Simulation summary

Calculations on the complex formed by Si at the Hf position and a missing Hf atom in monoclinic HfO₂ (charge -3, spin 1/2, about C1 symmetry, nucleus: O with 4 Hf at 2.13 to 2.24 Å, 2.75 Å from the atom with the most spin) with HSE06 yield a spin-up minus spin-down p occupation in the atom's PAW sphere of 0.014 electrons.
Calculations on P on Si's site next to P on Si's site in α-quartz SiO2 (P3221) (charge +1, spin 1/2, about C1 symmetry, nucleus: O with 1 P at 1.57 Å and 1 Si at 1.65 Å, 1.57 Å from the atom with the most spin) with HSE06 (remark: this charge is never the stable one) yield a spin-up minus spin-down p occupation in the atom's PAW sphere of 0.030 electrons.
With HSE06, we obtain for C on Si's site next to interstitial O in beta-Si3N4 (P63/m) (charge -1, spin 1/2, about C1 symmetry, nucleus: N with 3 Si at 1.73 to 1.75 Å, 2.75 Å from the atom with the most spin) (remark: this charge is never the stable one) a spin-up minus spin-down p occupation in the atom's PAW sphere of 0.019 electrons.